Simulation summary

Q: What does r2SCAN+rVV10 give for monoclinic copper nickel tungsten sulfide Cu$_2$NiWS$_6$ (P2$_1$)?
A: The atomic volume is 20 A^3/atom.

Q: What does HSE06 give for orthorhombic SrPrFe$_2$O$_5$F (Imm2) (remark: 4f levels left out)?
A: The calculated energy band gap is 3.5 eV.

Task: estimate the r2SCAN+rVV10 result for monoclinic zinc iron aluminum telluride ZnFeAl$_2$Te$_6$ (P2).
Answer: atomic volume 29 A^3/atom

Task: estimate the r2SCAN+rVV10 result for Tl2Hg3Te4 (Pmc21).
Answer: ΔE$_f$ -0.2 eV atom⁻¹

Q: What does r2SCAN give for tetragonal Sc$_5$Co$_2$Pd$_4$Sn$_2$Sb$_3$ (I$\bar{4}$m2) (remark: the magnetic order is undecided)?
A: The maximum local magnetic moment is 1.56 Bohr magnetons, the net magnetization is 0.00 T, the abs(P(E$_F$)) is 0.00 % and the min(E$_{non}$-FM) − E$_{FM}$ is 0.0 meV per magnetic atom.

Q: What does r2SCAN give for MgAl2Se4 (Pnma)?
A: The first-stage gravimetric selenium release capacity is 60.1 %.

Q: What does r2SCAN+U+rVV10 give for NiCrF7 (I4/m)?
A: The crystallographic density D$_x$ is 3.89 g/cm3 and the electronic density of states at the Fermi level N(E$_F$) is 0.268 per eV per atom.

Q: What does r2SCAN give for CaScGaH2 (I4mm)?
A: The crystallographic density D$_x$ is 3.48 g/cm3, the energy relative to the most stable decomposition products is 46 meV per atom, the atomization energy per atom is 3.36 eV atom⁻¹ and the electronic density of states at the Fermi level N(E$_F$) is 0.18 per eV per atom.

Task: estimate the r2SCAN result for cubic Zr$_3$VPd$_4$Pb$_4$ intermetallic (P$\bar{4}$3m).
Answer: atomic volume 22 A^3/atom

Q: What does r2SCAN give for Cd7Cr22S40 (C2)?
A: The incompressibility is 81 GPa.

Q: What does r2SCAN give for orthorhombic Sc$_4$B$_3$Bi (Pcca)?
A: The ΔE$_f$ is -0.7 eV atom⁻¹.

Q: What does HSE06+D3 give for monoclinic manganese titanium telluride MnTiTe$_2$ (P2$_1$/c)?
A: The maximum local magnetic moment is 4.11 Bohr magnetons, the net magnetization is 0.00 T and the min(E$_{non}$-FM) − E$_{FM}$ is -7 meV per magnetic atom.